{"compound": "a-SiO₂ with an OH site density of 4.1 sites/nm²", "system": "reaction [C10H22Si]H* + RuO4 → [C10H22Si]ORuO2(OH)* at a full inhibitor layer of (dimethylamino)dimethyl(octyl)silane (bound by SiMe2(nOct)(NMe2) + H* → SiC10H23* + C2H7N; 2.8 per nm²), less one molecule per cell,, 1.45 nm² of surface per supercell", "method": "r2SCAN+rVV10", "remark": "one patch of a glass that a learned potential made; the reference layer relaxed to a lower form; the slab has a lower form", "transition-state H–O distance (reacting atoms) [Å]": 1.18, "transition-state C–O distance (reacting atoms) [Å]": 2.61, "transition-state C–H distance (reacting atoms) [Å]": 1.40}
{"compound": "bare amorphous HfO₂ surface", "system": "bis(cyclopentadienyl)ruthenium adsorbed, 1.19 nm² of surface per supercell", "method": "optB88-vdW//r2SCAN+rVV10", "remark": "not checked against measurements; one patch of a glass that a learned potential made", "energy change on adsorption of the intact molecule (negative if bound) [eV]": -1.13}
{"compound": "bare W(110)", "system": "reaction Hf(MeCp)2Me(OMe) → Hf(MeCp)2(OMe)* + Me* (Hf(MeCp)2Me(OMe) = methoxo(methyl)bis(methylcyclopentadienyl)hafnium) at a full inhibitor layer of butanethiol (bound by BuSH → C4H9S* + ½ H2; 6.1 per nm²), 1.48 nm² cell, gas at 10 Pa", "method": "transition-state theory on rev-vdW-DF2//r2SCAN+rVV10", "remark": "not checked against measurements; from a constrained structure, not a true saddle; the final products' energy is unknown; with estimated vibrations", "log₁₀ of the net reaction rate per surface site (s⁻¹) at 150 °C, side reactions ignored": -92.1, "log₁₀ of the net reaction rate per surface site (s⁻¹) at 250 °C, side reactions ignored": -75.5, "log₁₀ of the net reaction rate per surface site (s⁻¹) at 350 °C, side reactions ignored": -64.2}
{"compound": "clean Cu(100) surface", "system": "reaction Ru(tmm)(CO)3 → C7H5O3Ru* + H* (by C-H scission; Ru(tmm)(CO)3 = tricarbonyl(trimethylenemethane)ruthenium), 1.01 nm² of surface per supercell", "method": "optB88-vdW//r2SCAN+rVV10", "remark": "r2SCAN+rVV10 missed its lab check on barriers; the adsorbed molecule has a nearly broken bond", "activation energy from the adsorbed state [eV]": 1.78}
{"compound": "a-Al₂O₃ with an OH site density of 7.2 sites/nm²", "system": "reaction Si3H8 → SiH(SiH3)2* + H* (with one of the surface's OH pulled off it and onto the Si in the product's settled form, so that the unit has no bond to the surface), 1.11 nm² of surface per supercell", "method": "ωB97M-V//r2SCAN+rVV10", "remark": "r2SCAN+rVV10 missed its lab check on barriers; a higher saddle may lie on the way; includes a surface proton's move; one patch of a glass that a learned potential made; the slab has a lower form", "activation energy from the adsorbed state [eV]": 1.61}
{"compound": "clean TiN(100)", "system": "tricarbonyl(cycloheptatriene)molybdenum adsorbed on a full inhibitor layer of aniline (bound by aniline → C6H6N* + ½ H2; 4.5 per nm²), 1.78 nm² of surface per supercell", "method": "r2SCAN+rVV10", "nearest-neighbor distance from the molecule's C to inhibitor H [Å]": 2.64, "height of the precursor Mo atom above the topmost heavy atom of the undisturbed layer [Å]": 3.8, "net Bader charge on the adsorbed molecule [e]": -0.02}
{"compound": "clean Ru(0001) surface", "system": "tetrakis(dimethylamido)hafnium adsorbed on a full inhibitor layer of butyltrihydroxysilane (bound by Si(nBu)(OH)3 → SiC4H11O3* + ½ H2; 5.1 per nm²), less one molecule per cell,, A = 1.57 nm², P = 10 Pa", "method": "transition-state theory on optB88-vdW//r2SCAN+rVV10", "remark": "not checked against measurements; the reference layer relaxed to a lower form; with estimated vibrations", "log10 of the equilibrium fractional coverage by the intact molecule at 250 °C, ignoring reactions": -8.0}
{"compound": "amorphous MoO3 with 4.1 OH per nm² (a model of molybdenum's native oxide)", "system": "reaction [C5H4N]H* + HfCl4 → [C5H4N]HfCl3* + HCl at a full inhibitor layer of pyridine (bound by pyridine → C5H4N* + H*; 2.0 per nm²), 1.46 nm² cell, gas at 10 Pa", "method": "transition-state theory on r2SCAN+rVV10", "remark": "not checked against measurements; a structure isn't fully relaxed; from a constrained structure, not a true saddle; its electronic state is in doubt; one patch of a glass that a learned potential made; with estimated vibrations", "log₁₀ of the net reaction rate per surface site (s⁻¹) at 150 °C, side reactions ignored": -13.9, "log₁₀ of the net reaction rate per surface site (s⁻¹) at 250 °C, side reactions ignored": -8.7, "log₁₀ of the net reaction rate per surface site (s⁻¹) at 350 °C, side reactions ignored": -5.1}
{"compound": "disordered RuO₂ layer on Ru(0001), with 3.8 OH per nm² (a model of ruthenium's native oxide)", "system": "reaction O-H* + Mo(NtBu)2(NMe2)2 → O-Mo(NtBu)2(NMe2)* + HNMe2 (Mo(NtBu)2(NMe2)2 = bis(tert-butylimido)bis(dimethylamido)molybdenum), 1.57 nm² of surface per supercell", "method": "RPBE//r2SCAN+rVV10", "remark": "not checked against measurements; its electronic state is in doubt; one patch of a glass that a learned potential made", "E(adsorbed products) − E(separated reactants) [eV]": 0.69, "overall energy change of reaction from isolated reactants to isolated products [eV]": 0.01, "E_des of the gaseous product [eV]": -0.67}